DFT results

- HfPtSe₃Te (P3m1), +2% (0001) biaxial strain: PBE+D3(BJ) lattice constant a 3.867 Å, lattice constant c 11.20 Å, density 8.449 g/cm³, mean distance to the nearest neighbour 2.647 Å, shortest distance from Te to its first shell of neighbours 2.636 Å, longest distance from Te to its first shell of neighbours 2.636 Å
- Dy₃CoBi₅ (P6₃/mcm): DFT-PBE lattice constant a 9.252 Å, lattice constant c 6.565 Å
- Sr2ZrTiO6 (P4/mmm): DFT-PBE lattice constant a 4.079 Å, lattice constant c 8.088 Å, density 5.063 g/cm³, mean distance to the nearest neighbour 2.157 Å
- CoNi₃Si₈ (Pm3̄m): DFT-PBE lattice constant a 5.408 Å, density 4.827 g/cm³, mean distance to the nearest neighbour 2.329 Å
- Mn6Ni16Ge7 (Fm-3m): DFT-PBE lattice constant a 11.32 Å [experiment: a = 11.41 Å (Mg6Cu16Si7 type, x-ray diffraction)]
- KTi₂CP (P4mm), -2.25% (110) biaxial strain: DFT-PBEsol lattice constant a 4.002 Å, lattice constant c 6.464 Å, density 2.854 g/cm³, mean distance to the nearest neighbour 2.286 Å, shortest distance from C to its first shell of neighbours 2.068 Å, longest distance from C to its first shell of neighbours 2.068 Å
- SrFeNO₂ (P4/mmm), +2% (001) biaxial strain: DFT-PBE lattice constant a 4.076 Å, lattice constant c 3.558 Å, density 5.321 g/cm³, mean distance to the nearest neighbour 2.068 Å, shortest distance from N to its first shell of neighbours 1.779 Å, longest distance from N to its first shell of neighbours 1.779 Å
- wurtzite zinc sulphide, -2.4% (0001) biaxial strain: DFT-PBE lattice constant a 3.754 Å, lattice constant c 6.396 Å, density 4.145 g/cm³, mean distance to the nearest neighbour 2.327 Å, shortest distance from Zn to its first shell of neighbours 2.327 Å, longest distance from Zn to its first shell of neighbours 2.350 Å [experiment: unstrained ZnS (wurtzite 2H, P63mc): density = 4.09 g/cm³ (X-ray density); unstrained ZnS (wurtzite, P63mc): a = 3.811, c = 6.234 Å (artificial material, X-ray diffraction)]